Simulation summary

## Y0.5Bi0.5Ga0.5Lu0.5O3/AgTaO3 on AgTaO3(001)
a dielectric-dependent hybrid + spin-orbit coupling results
VBO (Y$_{0.5}$Bi$_{0.5}$Ga$_{0.5}$Lu$_{0.5}$O$_3$ relative to AgTaO$_3$): 0.375 eV
computed energy gap of Y$_{0.5}$Bi$_{0.5}$Ga$_{0.5}$Lu$_{0.5}$O$_3$: 4.172 eV
computed energy gap of AgTaO$_3$: 3.324 eV